Within optB86b-vdW, a bilayer of GaSe-type GaInSe2 (Se-In-Ga-Se from the bottom) on ZrSe2 midway between AbC AbbA and AbC BccB stacking (bottom-up stacking notation, uppercase anions, strained into a commensurate 1×1 cell) (remark: not checked against measurements; sensitive to the choice of valence shells) is found to have an energy relative to AbC AbbA stacking of 22.86 meV per unit cell and a vertical separation between the closest atomic planes of neighboring layers of 3.172 Å.
the gas-phase reaction CH2CCHNH2 → CH2CCH + NH2 was studied in ωB97M-V//PBE0-D3(BJ) (remark: not checked against measurements), where its heat of reaction, ΔH, at 298 K equals 328.5 kJ mol⁻¹.
An O atom (bonded to 1 Ga and 3 Zn; to 1 Ga and 2 Zn without the defect; 3.57 Å from the defect) at an O vacancy with one H 4.1 Å away (charge +1; as H on metal; the missing O was bonded to 2 Ga and 1 Zn; the metals nearest to the vacant site are Zn at 2.0 Å, Ga at 2.5 Å, Ga at 3.3 Å, In at 3.6 Å and In at 3.7 Å) in underdense amorphous InGaZnO₄ of density 4.75 g/cm³ was studied in HSE06 on r2SCAN geometries (remark: such values missed their lab check; a learned potential made the glass; includes a lasting rearrangement of the glass; the sign means little, as η is near 1), where its ¹⁷O quadrupole coupling constant (C_Q) equals 3.81 MHz.
Within r2SCAN-D4/SMD//B3LYP-D4, the aqueous cleavage of the Al-N bond of Al(OH)2(H2O)-NH2 (a cluster model of AlN) by water (3 further explicit waters, in pure water, hydrolysis) (remark: this method missed its lab check; includes the metal's uptake of water; the metal may hold too few waters) is found to have a ΔG(separated reactants → reactant complex) at 25 °C of -1.1 kJ mol⁻¹, a Gibbs free energy of activation for Al–N bond cleavage at 25 °C relative to the separated reactants of 26.2 kJ mol⁻¹ and a Gibbs free energy change from the separated reactants to the product complex at 25 °C of -17.3 kJ mol⁻¹.
An ordered monolayer of the carboxylic acid C9H18O2 (R-COOH → RCOO* + ½ H2, R = octyl) on (110) face of bare copper (2-molecule cell, 4.46 molecules/nm²) was studied in rev-vdW-DF2 (remark: not checked against measurements; a thicker slab binds a little more weakly), where its ΔE_rxn per molecule (vs uncoated surface + gas, negative if favourable) equals -1.75 eV and its SAM formation energy per area vs the unfunctionalized surface and gas-phase precursor (favorable when negative) equals -7.8 eV/nm².
gaseous MoCp(NH2)2 (name: diamido(cyclopentadienyl)molybdenum) was studied in CCSD(T)//ωB97X-D3(BJ) (remark: not checked against measurements; a ground state's spin is unsure; spin-contaminated), where its vertical ionization potential equals 6.16 eV.
The reaction SiH2CH3* + H* → SiH2* + CH4(g) (elimination from an adsorbed fragment; the group's CH3 leaves with the other site's H) at two bonded surface atoms (Ge-SiH2CH3 and Ge-H) on H-terminated Ge(110) except at the reaction site (surface cell area 1.36 nm²) was studied in r2SCAN+rVV10 (remark: other bonds change too), where its zero-point correction to ΔE_rxn, to the separated products equals 0.02 eV.
Ru replacing Al at the θ-CuAl₂(001)/WC-type TaN(0001) coincidence interface (Al-terminated CuAl₂, Ta-terminated TaN) (solute occupying an Al site 1.1 Å from the interface plane, one per 1.08 nm², surface cells matched 3:15, rotated by 15°, TaN strained 0.1% and -3.7%) was studied in r²SCAN (remark: not checked against measurements; an idealized interface, with no sites tried inside the TaN), where its solute segregation energy, referenced to a substitutional site in bulk CuAl₂ (negative values favour segregation) equals -0.59 eV.
the reaction CH3CH2C* → CH3CHC* + H* on Rh(100) was studied in rev-vdW-DF2 (remark: this method missed its lab check), where its E_a from the adsorbed reactant equals 0.60 eV.
Within HSE06 ΔSCF on r2SCAN+rVV10 geometries, an N atom (in C12H29N3Ta; bonded to 2 C and Ta; one of 2 alike) of reacted Ta(NtBu)(NEt2)3 (split into C12H29N3Ta (on O and Zr) and C4H10N (on Zr)) on ZrO₂(1̄11) (monoclinic, clean surface) (adsorbate coverage of 0.56 per nm²) (remark: not checked against measurements; other products may be lower) is found to have a core-level nitrogen 1s binding-energy shift relative to N bonded to 2 C and Ta in gaseous Ta(NtBu)(NEt2)3 of 0.69 eV.
the reaction Ru(Me-amd)2(CO)2* → Ru(CH3NC(CH3)NCH2)(Me-amd)(CO)2* + H* on Ru(0001) precovered with 12.6 Si per nm² (1.59 nm² cell, Me-amd: N,N'-dimethylacetamidinate) was studied in harmonic transition-state theory on RPBE//rev-vdW-DF2 (remark: the layer has a lower arrangement that the search missed; the surface itself rearranges; the search may have missed a lower arrangement of the layer), where its log10 of the reaction probability per gas-surface collision at 300 °C equals -14.2.
The band of the Hf-Cl stretch of Cl bonded to Hf (one mode per cell) at the reacting site before the step O-H* + (O)2HfCl2* → (O)3HfCl* + HCl (earlier: HfCl4 binds at O-H and loses Cl as HCl, then the grafted group loses Cl as HCl to another O-H) on hydroxyl-covered (0001) face of alpha-Al₂O₃ with 15.3 bridged OH groups/nm² (1.4 nm² supercell) was studied in PBEsol (remark: not checked against measurements; less sure, as it couples to atoms that were held), where its infrared intensity per cell for polarization perpendicular to the surface equals 7.2 km/mol.
Within r2SCAN+rVV10, a free-standing (001) film of 6 cation layers cut from monoclinic (P21/c) Hf0.5Zr0.5O2 (Hf and Zr in alternate planes, 2×1 cell, bare, doped with 1 Mg for Hf and 1 O vacancy per 53 Å² cell, dopants in the second cation layer at the face with the lower vacuum level before doping) (remark: not checked against measurements) is found to have a mean change on doping in the bond vectors of cation layer 1, counted from the face with the higher vacuum level before doping of 0.03 Å, a mean change on doping in the bond vectors of cation layer 2, counted from the face with the higher vacuum level before doping of 0.04 Å, a mean change on doping in the bond vectors of cation layer 3, counted from the face with the higher vacuum level before doping of 0.08 Å, a mean change on doping in the bond vectors of cation layer 4, counted from the face with the higher vacuum level before doping of 0.20 Å, a mean change on doping in the bond vectors of cation layer 5, counted from the face with the higher vacuum level before doping of 0.65 Å and a mean change on doping in the bond vectors of cation layer 6, counted from the face with the higher vacuum level before doping of 0.75 Å.
SiH2(NHtBu)2 adsorbed on GaN(0001), with NH2 on three in four of the top Ga atoms and NH3 on the rest (coverage 0.95 per nm², intact) was studied in r2SCAN+rVV10 (remark: the slab has an unscreened polarization field), where its d_min(H···N) of N-H···N hydrogen bonds, adsorbate H to acceptor equals 2.28 Å.
An O atom (bonded to 2 In, 1 Ga and 1 Zn; 3.77 Å from the defect) at interstitial H (charge -1; as a hydroxyl; nearest metals Zn at 2.2 Å, In at 2.4 Å, In at 2.6 Å, In at 2.8 Å and Ga at 3.3 Å) in amorphous In-Ga-Zn oxide (In:Ga:Zn = 2:3:1) was studied in HSE06 on r2SCAN geometries (remark: such values missed their lab check; a learned potential made the glass; metals trap two of the electrons, and in HSE06 such forms are almost never as stable as charge +1), where its ¹⁷O quadrupole coupling constant (C_Q) equals -4.34 MHz.
A Cr-on-La substitution in hexagonal La₂O₃ (space group P3̄m1, trigonal) (total spin moment of 1 μB in the +4 charge state and 0 μB in the +3 charge state) was studied in HSE06 (remark: an unsure charge correction; the host also self-traps holes; from an extrapolated curve; such barriers missed their lab check, and real ones can be far lower), where its Marcus activation energy for hole capture by the defect in charge state +3 equals 0.12 eV.
Within r²SCAN, rock salt-type AlN:Li,Hf (4.17% Li, 8.33% Hf, relative to all cations) (fully relaxed Al₄₂Hf₄Li₂N₄₈ supercell, one special quasi-random structure) (remark: the same calculation in HSE06 missed its lab check) is found to have a calculated bandgap (counting any defect levels) of 2.48 eV.
Nb on Hf's site next to a vacancy of O in monoclinic HfO2 (space group P21/c) (charge 0, spin 1/2, on the O site with 4 Hf at a mean 2.20 Å, about C1 symmetry, nucleus: Hf with 7 O at 2.04 to 2.26 Å, 3.32 Å from the atom with the most spin) was studied in HSE06, where its integrated spin magnetization in the atom's Voronoi volume equals 0.001 electrons and its d-orbital spin population in the atom's PAW sphere equals 0.001 electrons.
Within r2SCAN+rVV10, (0001)-oriented wurtzite Al₀.₆₇Sc₀.₃₃N between short-circuited (001)-oriented VN electrodes (film thickness 8 cation layers, ordered zigzag chains of the minor cation, B1-VN constrained to the film's in-plane lattice, abrupt junctions, one domain, polarization away from the junction considered) (remark: not checked against measurements) is found to have an interfacial separation (outermost film cations to first electrode plane) of 2.62 Å, a buckling of the first electrode layer of 0.39 Å, a net charge of the nearer electrode half by Bader partitioning, normalised to interface area of 1.97 e/nm², a mean N Bader charge (outermost N sites of the film) of -2.01 e and a largest outward offset of the film's N from its terminal cation layer of 0.61 Å.
Within binary-encounter-Bethe (BEB) theory on G0W0 levels//ωB97X-D3(BJ), gaseous RhCl2(NH2) (name: amidodichlororhodium) (remark: not checked against measurements; a ground state's spin is unsure) is found to have a total electron-impact ionization cross section at 10 eV of 0.151 Å², a total electron-impact ionization cross section at 12 eV of 0.851 Å², a total electron-impact ionization cross section at 15 eV of 3.10 Å², a total electron-impact ionization cross section at 20 eV of 6.67 Å², a total electron-impact ionization cross section at 30 eV of 11.4 Å² and a total electron-impact ionization cross section at 50 eV of 15.1 Å².
An ordered monolayer of the carboxylic acid C12H25NO2 (R-COOH → RCOO* + ½ H2, R = 11-aminoundecyl) on pristine RuAl(110) (1-molecule cell, 3.99 molecules/nm²) was studied in BEEF-vdW on rev-vdW-DF2 geometries (remark: this kind of calculation missed its lab check; r2SCAN+rVV10's magnetism here may be an artefact; such changes were mostly too negative), where its work function shift relative to the uncoated surface equals -2.11 eV.
Within r²SCAN, the bound F–vacancy pair, with the vacancy on the Si site, in hexagonal titanium silicide (Ti₅Si₃) (space group P6₃/mcm, hexagonal) (F in 3-fold Ti coordination) is found to have a Bader charge on F of -0.88 e and a fluorine atomic volume V from Bader partitioning of 10.9 Å3.
Within r²SCAN, an In atom (bonded to 6 O; 3.99 Å from the defect) at interstitial H (charge -1; as H on metal; nearest metals Ga at 1.7 Å, In at 1.9 Å, Ga at 2.9 Å, Ga at 3.0 Å and In at 3.5 Å) in amorphous In-Ga-O with In:Ga = 1:1 (remark: not checked against measurements; a learned potential made the glass; usually not the lowest form at this charge; without the cell's charged background, about 0.2 eV higher per unit of positive charge; with the core hole its sign may differ) is found to have an initial-state In 1s core-level binding energy shift relative to the In average in the defect-free film of -0.25 eV and a ΔE_B(In 1s, initial state) with respect to the same site in the defect-free cell of -0.03 eV.
A C atom (bonded to H, 2 C and Ru; one of 4 alike) of intact adsorbed tricarbonyl(1,3-cyclohexadiene)ruthenium on p(2×1)-O/Mo(110) (0.5 ML, threefold hollow) (adsorbate coverage of 0.89 per nm²) was studied in RPBE ΔSCF on r2SCAN+rVV10 geometries (remark: not checked against measurements; a bond of the surface opens), where its core-level C 1s binding-energy shift (relative to C bonded to H, 2 C and Ru in gaseous Ru(chd)(CO)3, a mean over 4 such atoms, after adding the adsorbate-free surface's work function) equals -1.43 eV.
Within r2SCAN on HSE06 geometries, an Al-on-B substitution next to a missing N atom in h-BN (space group P6₃/mmc, hexagonal) (at the measured lattice, charge 0, spin 1/2, about C2 symmetry, nucleus: B with 3 N at 1.44 Å, 2.47 Å from the atom with the most spin, mean of 2 alike) (remark: in a test radical the isotropic part was over 25% off the all-electron value) is found to have an a_iso(¹¹B) of 15.1 MHz and a ¹¹B anisotropic hyperfine constant b (A∥ = a + 2b) of 1.84 MHz.
Within r2SCAN+rVV10, the reaction In-O + HBr → In-Br + H-O of one molecule with one In-O bond in amorphous phase of In₂O₃ (reaction product at a typical 2.19 Å bond, attacked In 6-fold coordinated by O, leaving O bound to 4 In at 97°, 98° and 99° to the bond) (remark: a learned potential made the glass; other bonds change too; the molecule falls apart with no barrier) is found to have a net Bader charge of the indium atom under attack of 1.84 e, a QTAIM charge of the leaving O atom of -1.28 e, an atoms-in-molecules (AIM) net charge of the molecule's bromine of -0.61 e and a transferred-H Bader charge of 0.64 e.
Within r²SCAN, Be on Ga's site next to F on O's site in β-Ga2O3 (space group C2/m) (charge 0, at a 4-fold site of Ga and a 3-fold site of O, Cs symmetry) is found to have a ⟨d(Be–O)⟩ over 3 O neighbors of the defect Be of 1.588 Å, a ⟨d(F–Ga)⟩ over 2 Ga neighbors of the defect F of 2.023 Å and a net integrated spin magnetization of 0 μ_B.
Within RPBE//r2SCAN+rVV10, the reaction N-GaMe2* + NH3 + NH3 → N-GaMe(NH2)* + CH4 + NH3 (co-reactant's ligand exchange; following N-H* + GaMe3 → N-GaMe2* + CH4; the grafted Ga is bonded to one N and one NH2 of the surface) on β-Si₃N₄(0001) with NH₂ at 6.0 × 10¹⁴ cm⁻² and NH at 6.0 × 10¹⁴ cm⁻² (1.50 nm² surface cell) (remark: not checked against measurements; other bonds change too) is found to have a reaction energy from separated reactants to separated products of -1.16 eV and a desorption energy of both products into the gas phase of -0.45 eV.
Within optB86b-vdW on r2SCAN geometries, Fe on C's site in Ta2C (space group P-3m1) (remark: not checked against measurements) is found to have a solution energy of Fe relative to bulk Fe and diamond of 6.26 eV.
An O atom (bonded to 2 Ga and 2 Zn; 3.49 Å from the defect) at an O vacancy (charge +2; the missing O was bonded to 4 Zn; nearest metals Zn at 1.9 Å, Zn at 2.1 Å, Zn at 2.4 Å, Zn at 3.0 Å and Zn at 3.3 Å) in amorphous Ga-Zn oxide (Ga:Zn = 1:2) was studied in HSE06 on r2SCAN geometries (remark: such values missed their lab check; a learned potential made the glass), where its ¹⁷O quadrupole coupling constant (C_Q) equals -3.66 MHz.
the elementary step CH₂NH₂* + * → CH₂NH* + H* on Mo₅Si₃(110) with Si termination was studied in harmonic transition-state theory on optB88-vdW//rev-vdW-DF2 (remark: the same calculation in rev-vdW-DF2 missed its lab check on barriers), where its base-10 logarithm of the forward reaction rate constant in s⁻¹ at 200 °C equals 2.5, its base-10 logarithm of the forward reaction rate constant in s⁻¹ at 300 °C equals 4.2, its base-10 logarithm of the forward reaction rate constant in s⁻¹ at 400 °C equals 5.3 and its log10 of the site-normalized backward rate constant in s⁻¹ at unit coverages, 300 °C equals -1.9.
PbTiO₃ perovskite ((111) thin film, 0% in-plane biaxial strain, Cm symmetry) was studied in r2SCAN+rVV10 (remark: not checked against measurements), where its average bond length at the Pb sites equals 2.670 Å, its shortest Pb bond length equals 2.516 Å, its CN_eff(Pb) equals 8.8, its maximum deviation of lead from its ideal crystallographic position equals 0.43 Å, its average bond length at the Ti sites equals 1.936 Å and its shortest Ti bond length equals 1.778 Å.